Simulation summary

compound; system; method; remark; result
the aqueous equilibrium [HfF3(H2O)5]⁺ + F⁻ ⇌ [HfF4(H2O)4] + H2O; -; PBE0-D3(BJ)/SMD//B3LYP-D4 with no outer waters; "the same calculation in ωB97M-V/SMD missed its lab check; the method's mean absolute error on like measurements is 10.0 log units; a structure keeps a stray imaginary mode"; log stability constant (log₁₀ K) at 25 °C 19.4
aqueous ligand exchange [Ce(H2O)8]³⁺ + C4H4O5²⁻ → [Ce(C4H4O5)(H2O)6]⁺ + 2 H2O; ligand, in any protonation state: L-malate; ωB97M-V/SMD//B3LYP-D4 with no outer waters; "this method missed its lab check; the method's mean absolute error on like measurements is 9.3 log units"; "log stability constant (log₁₀ K) at 25 °C 14.2; standard reaction Gibbs energy at 25 °C -81.2 kJ/mol"
aqueous complexation [Al(C6H4O2)2(H2O)2]⁻ + C6H4O2²⁻ = [Al(C6H4O2)3]³⁻ + 2 H2O; ligand, in any protonation state: catecholate; PBE0-D3(BJ)/SMD//B3LYP-D4 with no outer waters; "the same calculation in ωB97M-V/SMD missed its lab check; the method's mean absolute error on like measurements is 10.0 log units"; log stability constant (log₁₀ K) at 25 °C 20.6
the aqueous equilibrium [Ni(C2H3O2)2(H2O)3] + C2H3O2⁻ ⇌ [Ni(C2H3O2)3(H2O)3]⁻; ligand, in any protonation state: acetate; PBE0-D3(BJ)/SMD//B3LYP-D4 with 12 explicit outer waters; "the same calculation in ωB97M-V/SMD missed its lab check; the method's mean absolute error on like measurements is 3.3 log units"; log stability constant (log₁₀ K) at 25 °C 2.6
aqueous equilibrium [Mo(H2O)6]³⁺ + C6H5O7³⁻ ⇌ [Mo(C6H5O7)(H2O)3] + 3 H2O; ligand, in any protonation state: citrate; ωB97M-V/SMD//B3LYP-D4 with no outer waters; "this method missed its lab check; the method's mean absolute error on like measurements is 9.3 log units"; "log stability constant (log₁₀ K) at 25 °C 35.3; standard reaction Gibbs energy at 25 °C -201.8 kJ/mol"
reaction [Ce(H2O)8]³⁺ + C2H6O2 ⇌ [Ce(C2H6O2)(H2O)6]³⁺ + 2 H2O in aqueous solution; ligand, in any protonation state: ethylene glycol; PBE0-D3(BJ)/SMD//B3LYP-D4 with no outer waters; "the same calculation in ωB97M-V/SMD missed its lab check; the method's mean absolute error on like measurements is 10.0 log units"; log stability constant (log₁₀ K) at 25 °C -0.1
reaction [Rh(H2O)6]³⁺ + C2H7NO ⇌ [Rh(C2H7NO)(H2O)4]³⁺ + 2 H2O in aqueous solution; ligand, in any protonation state: ethanolamine; PBE0-D3(BJ)/SMD//B3LYP-D4 with 12 explicit outer waters; "the same calculation in ωB97M-V/SMD missed its lab check; the method's mean absolute error on like measurements is 3.3 log units"; log stability constant (log₁₀ K) at 25 °C 15.1
aqueous complexation [In(C3H2O4)2(H2O)2]⁻ + C3H2O4²⁻ = [In(C3H2O4)3]³⁻ + 2 H2O; ligand, in any protonation state: malonate; r2SCAN-D4/SMD//B3LYP-D4 with 12 explicit outer waters; "the same calculation in ωB97M-V/SMD missed its lab check; the method's mean absolute error on like measurements is 2.9 log units"; log stability constant (log₁₀ K) at 25 °C -3.1
reaction [Au(NO3)(H2O)] + NO3⁻ ⇌ [Au(NO3)2]⁻ + H2O in aqueous solution; ligand, in any protonation state: nitrate; ωB97M-V/C-PCM//B3LYP-D4 with no outer waters; the same calculation in ωB97M-V/SMD missed its lab check; log stability constant (log₁₀ K) at 25 °C 3.6
aqueous ligand exchange [V(H2O)6]³⁺ + C4H4O6²⁻ → [V(C4H4O6)(H2O)4]⁺ + 2 H2O; ligand, in any protonation state: L-tartrate; PBE0-D3(BJ)/SMD//B3LYP-D4 with no outer waters; "the same calculation in ωB97M-V/SMD missed its lab check; the method's mean absolute error on like measurements is 10.0 log units"; log stability constant (log₁₀ K) at 25 °C 22.6
aqueous complex formation ([Co(C2H8N2)2(H2O)2]^2+ + C2H8N2 = [Co(C2H8N2)3]^2+ + 2 H2O); ligand, in any protonation state: ethylenediamine; ωB97M-V/SMD//B3LYP-D4 with 12 explicit outer waters; "this method missed its lab check; the method's mean absolute error on like measurements is 2.5 log units; a structure keeps a stray imaginary mode"; "log stability constant (log₁₀ K) at 25 °C 4.6; standard reaction Gibbs energy at 25 °C -26.4 kJ/mol"
displacement of one H2O from [Co(H3SiO4)(H2O)5]²⁺(aq) by H3SiO4⁻(aq) to form [Co(H3SiO4)2(H2O)4]⁺(aq); ligand, in any protonation state: silicate; ωB97M-V/SMD//B3LYP-D4 with 12 explicit outer waters; "this method missed its lab check; the method's mean absolute error on like measurements is 2.5 log units"; "log stability constant (log₁₀ K) at 25 °C 5.9; standard reaction Gibbs energy at 25 °C -33.5 kJ/mol"
[Rh(H2O)6]³⁺ + C3H3N2⁻ ⇌ [Rh(C3H4N2)(OH)(H2O)4]²⁺ + H2O in water; ligand, in any protonation state: imidazole; ωB97M-V/SMD//B3LYP-D4 with no outer waters; "this method missed its lab check; the method's mean absolute error on like measurements is 9.3 log units"; "log stability constant (log₁₀ K) at 25 °C 34.7; standard reaction Gibbs energy at 25 °C -198.1 kJ/mol"
reaction [Ca(H2O)9]²⁺ + C2H4O7P2⁴⁻ = [Ca(C2H4O7P2)(H2O)5]²⁻ + 4 H2O in water; ligand, in any protonation state: 1-hydroxyethane-1,1-diphosphonate; r2SCAN-D4/SMD//B3LYP-D4 with no outer waters; "the same calculation in ωB97M-V/SMD missed its lab check; the method's mean absolute error on like measurements is 10.1 log units"; log stability constant (log₁₀ K) at 25 °C 25.4
aqueous equilibrium [Cu(C2H4NO2)2(H2O)2] + C2H4NO2⁻ ⇌ [Cu(C2H4NO2)3]⁻ + 2 H2O; ligand, in any protonation state: glycinate; ωB97M-V/SMD//B3LYP-D4 with 12 explicit outer waters; "this method missed its lab check; the method's mean absolute error on like measurements is 2.5 log units"; "log stability constant (log₁₀ K) at 25 °C -0.1; standard reaction Gibbs energy at 25 °C 0.4 kJ/mol"
reaction [In(C2H8N2)2(H2O)2]³⁺ + C2H8N2 ⇌ [In(C2H8N2)3]³⁺ + 2 H2O in aqueous solution; ligand, in any protonation state: ethylenediamine; r2SCAN-D4/SMD//B3LYP-D4 with no outer waters; "the same calculation in ωB97M-V/SMD missed its lab check; the method's mean absolute error on like measurements is 10.1 log units"; log stability constant (log₁₀ K) at 25 °C 12.5
formation of [Rh(C2H4NO2)(H2O)4]²⁺ and 2 H2O from [Rh(H2O)6]³⁺ and C2H4NO2⁻ in aqueous solution; ligand, in any protonation state: glycinate; ωB97M-V/SMD//B3LYP-D4 with 12 explicit outer waters; "this method missed its lab check; the method's mean absolute error on like measurements is 2.5 log units; a structure keeps a stray imaginary mode"; "log stability constant (log₁₀ K) at 25 °C 18.1; standard reaction Gibbs energy at 25 °C -103.4 kJ/mol"
the aqueous equilibrium [Pt(H2O)4]²⁺ + Br⁻ ⇌ [PtBr(H2O)3]⁺ + H2O; -; r2SCAN-D4/SMD//B3LYP-D4 with no outer waters; "the same calculation in ωB97M-V/SMD missed its lab check; the method's mean absolute error on like measurements is 10.1 log units"; log stability constant (log₁₀ K) at 25 °C 17.1
formation of [Ti(H2PO4)(OH)(H2O)4]⁺ and H2O from [Ti(H2O)6]³⁺ and HPO4²⁻ in aqueous solution; ligand, in any protonation state: phosphate; ωB97M-V/SMD//B3LYP-D4 with 12 explicit outer waters; "this method missed its lab check; the method's mean absolute error on like measurements is 2.5 log units"; "log stability constant (log₁₀ K) at 25 °C 5.5; standard reaction Gibbs energy at 25 °C -31.3 kJ/mol"
[Au(C3H4N2)(H2O)]⁺(aq) + C3H4N2(aq) ⇌ [Au(C3H4N2)2]⁺(aq) + H2O; ligand, in any protonation state: imidazole; LC-ωPBE-D3(BJ)/SMD//B3LYP-D4 with no outer waters; "the same calculation in ωB97M-V/SMD missed its lab check; the method's mean absolute error on like measurements is 10.4 log units"; log stability constant (log₁₀ K) at 25 °C 12.3
aqueous complex formation ([Fe(C5H7O2)(H2O)4]^2+ + C5H7O2^- = [Fe(C5H7O2)2(H2O)2]^+ + 2 H2O); ligand, in any protonation state: acetylacetonate; PBE0-D3(BJ)/SMD//B3LYP-D4 with 12 explicit outer waters; "the same calculation in ωB97M-V/SMD missed its lab check; the method's mean absolute error on like measurements is 3.3 log units"; log stability constant (log₁₀ K) at 25 °C 11.6
the aqueous equilibrium [Cd(C2O4)(H2O)4] + C2O4²⁻ ⇌ [Cd(C2O4)2(H2O)2]²⁻ + 2 H2O; ligand, in any protonation state: oxalate; PBE0-D3(BJ)/SMD//B3LYP-D4 with no outer waters; "the same calculation in ωB97M-V/SMD missed its lab check; the method's mean absolute error on like measurements is 10.0 log units"; log stability constant (log₁₀ K) at 25 °C 8.9
[Rh(NH3)2(H2O)4]^3+ + NH3 <=> [Rh(NH3)3(H2O)3]^3+ + H2O (aqueous); -; ωB97M-V/SMD//B3LYP-D4 with no outer waters; "this method missed its lab check; the method's mean absolute error on like measurements is 9.3 log units"; "log stability constant (log₁₀ K) at 25 °C 12.1; standard reaction Gibbs energy at 25 °C -69.1 kJ/mol"
association of the [Ba(H2O)9]²⁺ and C6H5O7³⁻ ions in water to form [Ba(C6H5O7)(H2O)5]⁻ with loss of 4 H2O; ligand, in any protonation state: citrate; ωB97M-V/C-PCM//B3LYP-D4 with no outer waters; the same calculation in ωB97M-V/SMD missed its lab check; log stability constant (log₁₀ K) at 25 °C 17.2
[Au(C2H3N3)(H2O)3]^3+ + C2H3N3 <=> [Au(C2H3N3)2(H2O)2]^3+ + H2O (aqueous); ligand, in any protonation state: 1,2,4-triazole; ωB97M-V/C-PCM//B3LYP-D4 with no outer waters; the same calculation in ωB97M-V/SMD missed its lab check; log stability constant (log₁₀ K) at 25 °C 18.6
formation of [Ce(C2H4NO2)(H2O)6]²⁺ and 2 H2O from [Ce(H2O)8]³⁺ and C2H4NO2⁻ in aqueous solution; ligand, in any protonation state: acetohydroxamate; r2SCAN-D4/SMD//B3LYP-D4 with 12 explicit outer waters; "the same calculation in ωB97M-V/SMD missed its lab check; the method's mean absolute error on like measurements is 2.9 log units; Ce's f orbital was held fixed, which can move it by several kJ/mol"; log stability constant (log₁₀ K) at 25 °C 7.3
reaction [Ag(H2O)5]⁺ + Br⁻ ⇌ [AgBr(H2O)2] + 3 H2O in aqueous solution; -; ωB97M-V/C-PCM//B3LYP-D4 with no outer waters; "the same calculation in ωB97M-V/SMD missed its lab check; a structure keeps a stray imaginary mode"; log stability constant (log₁₀ K) at 25 °C 9.0
the aqueous equilibrium [In(C3H4N2)2(H2O)4]³⁺ + C3H4N2 ⇌ [In(C3H4N2)3(H2O)3]³⁺ + H2O; ligand, in any protonation state: imidazole; ωB97M-V/SMD//B3LYP-D4 with no outer waters; "this method missed its lab check; the method's mean absolute error on like measurements is 9.3 log units"; "log stability constant (log₁₀ K) at 25 °C 5.7; standard reaction Gibbs energy at 25 °C -32.3 kJ/mol"
aqueous complexation [Ce(C2O4)2(H2O)4]⁻ + C2O4²⁻ = [Ce(C2O4)3(H2O)2]³⁻ + 2 H2O; ligand, in any protonation state: oxalate; r2SCAN-D4/SMD//B3LYP-D4 with 12 explicit outer waters; "the same calculation in ωB97M-V/SMD missed its lab check; the method's mean absolute error on like measurements is 2.9 log units; Ce's f orbital was held fixed, which can move it by several kJ/mol"; log stability constant (log₁₀ K) at 25 °C 4.2
anation of aqueous [GaBr(H2O)5]²⁺ by Br⁻ yielding [GaBr2(H2O)4]⁺ + H2O; -; ωB97M-V/SMD//B3LYP-D4 with 12 explicit outer waters; "this method missed its lab check; the method's mean absolute error on like measurements is 2.5 log units"; "log stability constant (log₁₀ K) at 25 °C -4.8; standard reaction Gibbs energy at 25 °C 27.2 kJ/mol"
reaction [Bi(C2H8NO)(OH)(H2O)5]³⁺ + C2H7NO ⇌ [Bi(C2H6NO)(C2H8NO)(H2O)4]³⁺ + 2 H2O in aqueous solution; ligand, in any protonation state: ethanolamine; ωB97M-V/C-PCM//B3LYP-D4 with no outer waters; the same calculation in ωB97M-V/SMD missed its lab check; log stability constant (log₁₀ K) at 25 °C 11.1
the aqueous equilibrium [Mo(H2O)6]³⁺ + C2H4NO2⁻ ⇌ [Mo(C2H4NO2)(H2O)4]²⁺ + 2 H2O; ligand, in any protonation state: glycinate; ωB97M-V/C-PCM//B3LYP-D4 with no outer waters; the same calculation in ωB97M-V/SMD missed its lab check; log stability constant (log₁₀ K) at 25 °C 30.0